Calculated properties

Within HSE06, BaAl2O4 [P6322] is found to have a formation energy of -3.17 eV per atom. Measurements on BaAl2O4 (P63) find a formation enthalpy of -557.88 kcal/mol, or -3.456 eV/atom (298 K).